First-principles data

crystal & space group & case & method & remark & result \\
\hline
bare m-HfO$_{2}$(001) surface & - & Ru atom (bonded to 7 C, and to O of the surface) of intact adsorbed Ru(EtCp)2, at a coverage of 0.95/nm² & r²SCAN on r²SCAN+rVV10 geometries & the surface is metastable, as it has a lower form; partly dissociated, with a bond stretched by over 18%; a bond of the surface opens & Bader atomic charge q(Ru) in the electronic ground state 0.72 e; Bader atomic charge q(Ru) in the core-hole final state, hole charge counted 0.53 e; adsorbate Bader electron gain in the core-hole state (overstates charge transfer) 0.28 \\
bare RuAl(110) & - & surface Ru atom (bonded to 6 Al and 4 Ru, and to Ru of the adsorbate; level with the adsorbate-free surface's top heavy atom) beside intact adsorbed RuCp2, coverage 1.00 per nm² & r²SCAN on r²SCAN+rVV10 geometries & partly dissociated, with a bond stretched by over 18%; at best metastable, as a reacted form is lower & Bader atomic charge q(Ru) in the electronic ground state -1.57 e; Bader atomic charge q(Ru) in the core-hole final state, hole charge counted -1.47 e \\
Cu & Fm$\bar{3}$m & cleavage through a sheet of Ru on Cu sites in the (100) plane, Γ_Ru = 3.92 nm⁻² (1 per 4 primitive 2D cells), cell charge q = 0, cut between atomic planes spaced by 1.79 Å, post-cleavage state with Ru on the geometry-optimized surface & r²SCAN & - & q$_{Bader}$(Ru) -0.12 e; shortest ruthenium-copper distance 2.529 Å; vertical position of Ru with respect to the outermost host atom (positive outward) 0.08 Å; local magnetic moment on Ru 1.39 μB \\
O-covered Pt(111) (0.25 ML, fcc sites, 2×2) & - & Ru atom (in C8H10O2Ru; bonded to 6 C, and to O of the surface) of the adsorbed product of the step Ru(dmbd)(CO)3 → Ru(dmbd)(CO)2* + CO* (dmbd = 2,3-dimethylbutadiene), at a coverage of 0.94/nm² & r²SCAN on r²SCAN+rVV10 geometries & the program warned about the relaxation's electronic state; the product may have lower forms & Bader atomic charge q(Ru) in the electronic ground state 0.83 e; Bader atomic charge q(Ru) in the core-hole final state, hole charge counted 0.44 e; adsorbate Bader electron gain in the core-hole state (overstates charge transfer) 1.03 \\